{"formula": "A15 Ti3Pt", "case": "Pt-site Ir, 1/8 substitution", "xc": "DFT-r2SCAN", "ΔE_sub [eV]": 0.3}
{"formula": "Ti5Rh", "sg": "No. 123", "case": "Ti-site W (next to 1 Rh and 12 Ti), 1/20 substitution", "xc": "DFT-HSE06", "ΔE_sub [eV]": 0.2}
{"formula": "Zr3O", "sg": "No. 182", "case": "Zr-site Mo, 1/18 substitution", "xc": "DFT-PBEsol", "ΔE_sub [eV]": 1.5}
{"formula": "hexagonal WSi2", "sg": "P6222", "case": "Rh substituting for Si, 1 in 18", "xc": "DFT-PBEsol", "ΔE_sub [eV]": 0.3}